zincblende SiGe in F4̄3m, (110) face, 9.9 Å thick hydrogen-passivated film
functional: DFT-PBE
electron affinity: 3.4 eV